Calculated properties

Ti₄C₃Sb (space group P6₃/mmc, #194), P at the C position (site 1 of 2), 16.7% P substitution / DFT-LDA / D(E) averaged from about 0.4 eV below to about 0.4 eV above EF 0.464 states/eV per atom
AlB₆N₇ (space group C2, #5) / r2SCAN+D3(BJ) / calculated largest spacing between adjacent energy levels near the Fermi level 4.535 eV / calculated highest occupied to lowest unoccupied eigenvalue gap 4.535 eV